DFT results

formula, case, method, remark, "log10 of the reverse rate constant in s⁻¹ at 300 °C, per site at unit coverages"
the reaction Cu(hfac)* → Cu* + hfac* on Al/Cu-terminated θ-CuAl2(101), hfac: hexafluoroacetylacetonate, harmonic transition-state theory on optB88-vdW//rev-vdW-DF2, "the same calculation in rev-vdW-DF2 missed its lab check on barriers; the surface itself rearranges; the saddle has no imaginary mode on a rigid slab; the barrier may be far too high, as the path may not begin at the reactant's lowest pose", 8.3